First-principles data

bare In0.5Ga0.5As(110), F atom (bonded to Ga of the surface) of reacted ClF3 (split into Cl (on As and In), F (on Ga), F (on In) and F (on Ga and In)), coverage 0.69 per nm² by r²SCAN+rVV10 (remark: the alloy is an ordered stand-in; other products may be lower) → adsorbate–surface F–Ga bond length 1.79 angstrom, height above the topmost non-hydrogen atom of the adsorbate-free surface 0.4 angstrom